WC gives rhombohedral In4SnSe8 (space group No. 160) an average DOS within approximately ±0.4 eV of the Fermi level of 0.411 states/eV per atom.
DFT-PBEsol predicts that tetragonal MnFeNi6 (space group No. 123) (at 8 GPa) has an average DOS within approximately ±0.4 eV of the Fermi level of 0.922 states/eV per atom, a spin polarization ratio near the Fermi energy of -12.05 % and a maximum site-projected spin moment of 3.072 μ_B.
MS-B86bl gives Zr5MnSb3 (space group P63/mcm) (no spin) an average DOS within approximately ±0.4 eV of the Fermi level of 0.745 states/eV per atom.
WC predicts that trigonal Ge3Si2C (space group No. 156) (at 4 GPa) has an average DOS within approximately ±0.4 eV of the Fermi level of 0.135 states/eV per atom.
HISS predicts that Zr3Co3Zn2Hg (space group Amm2) (-4.5% biaxial strain in the (001) plane) has an average DOS within approximately ±0.4 eV of the Fermi level of 0.316 states/eV per atom, a spin polarization ratio near the Fermi energy of 9.38 % and a maximum site-projected spin moment of 1.794 μ_B.
vdW-DF2 predicts that hexagonal Nb2Cu3Ir (space group No. 194) has an average DOS within approximately ±0.4 eV of the Fermi level of 0.897 states/eV per atom.
DFT (LDA) gives monoclinic Ga5AlN2Sb4 (space group No. 5) an average DOS within approximately ±0.4 eV of the Fermi level of 0.186 states/eV per atom.
DFT-HSE06 gives Ta2TiSi3C6 (space group P3m1) (remark: doubtful: the average over energy may be far from the value at the Fermi level itself, and can even change the other way) an average DOS within approximately ±0.4 eV of the Fermi level of 0.254 states/eV per atom.